First-principles data

An O atom (bonded to 2 In, 1 Ga and 1 Zn; 3.45 Å from the defect) at interstitial H (charge -1; as H on metal; nearest metals Zn at 1.6 Å, Zn at 1.8 Å, Ga at 2.8 Å, Ga at 3.0 Å and In at 3.1 Å) in a-InGaZnO4 obtained at a quenching rate of 3 K ps⁻¹ was studied in DFT-r2SCAN (remark: such values missed their lab check; a learned potential made the glass; usually not the lowest form at this charge), where its quadrupole coupling C_Q of ¹⁷O equals 2.30 MHz and its field-gradient asymmetry η equals 0.66.